First-principles data

According to rev-vdW-DF2//r²SCAN+rVV10, tricarbonyl(1,3-cyclohexadiene)ruthenium adsorbed on a full inhibitor layer of trimethoxy(propyl)silane (bound by Si(nPr)(OMe)3 + H* → SiC5H13O2* + CH4O; 2.8 per nm²), less one molecule per cell, on amorphous SiO2 surface with an OH density of 4.1 nm⁻² (A = 1.45 nm² per cell) (remark: not checked against measurements; one patch of a glass that a learned potential made; the slab has a lower form) has an adsorption energy for molecular (undissociated) adsorption, negative if favorable of -0.66 eV.